| Crystal | Case | Functional | Remark | Quadrupole coupling C_Q of ¹⁷O [MHz] |
|---|---|---|---|---|
| InGaZnO4 (amorphous) | O atom (bonded to 2 In and 1 Ga; 3.07 Å from the defect) at an O vacancy (charge 0; the missing O was bonded to 1 In, 1 Ga and 1 Zn; nearest metals In at 1.6 Å, Ga at 1.7 Å, Zn at 2.2 Å, Zn at 3.0 Å and Ga at 3.6 Å) | HSE06 on r²SCAN geometries | such values missed their lab check; a learned potential made the glass | 5.07 |